Calculated properties

With r2SCAN, we obtain for the neutral Mg vacancy (5-fold site) in tetragonal Mg3BN3 (P4/mmm) (56-atom cell) an average outward breathing displacement of the defect's nearest neighbours of 0.172 Å and a greatest distance moved by any host atom of 0.175 Å.

With HSE06, we obtain for monoclinic Hf2V2C3 (hafnium vanadium carbide) (C2/m) a density of states N(E) averaged over approximately E_F ± 0.4 eV of 0.286 states/eV per atom.

With DD-RSH-CAM, we obtain for CdSnGe2O7 (Imma) a calculated largest E_g near the Fermi energy of 3.798 eV and a calculated HOMO-LUMO gap of 3.798 eV.

With r2SCAN, we obtain for tetragonal intermetallic Mg5La4Y (P4/mmm) an enthalpy of formation of -0.12 eV/atom.

Calculations on rhombohedral intermetallic Au2InSn (R3m) with PET-OMat-S (machine-learned potential) (remark: without LO-TO splitting) yield a highest phonon wavenumber at q = 0 (without LO–TO splitting) of 130 cm^-1.

Calculations on a Mo atom occupying a Ti lattice site (site 2 of 4) in tetragonal intermetallic Ti4Cu3Al (P4mm) (1 in 16) with r2SCAN yield an a-axis lattice constant of 2.991 Å, a cell length c of 13.10 Å, a mean dopant–neighbour distance over the 14 closest atoms of 2.887 Å and a volume change per atom of -0.394 %.

Calculations on the neutral Sn vacancy (next to 4 S and 2 Se) in monoclinic Sn4S3Se4Te (Pm) (24-atom cell) with r²SCAN+D3(BJ) yield a calculated largest E_g near the Fermi energy of 0.394 eV and a calculated HOMO-LUMO gap of 0.394 eV.

With r²SCAN+SOC, we obtain for orthorhombic intermetallic NbPtPd4 (Cmmm) a density of states N(E) averaged over approximately E_F ± 0.2 eV of 0.649 states/eV per atom.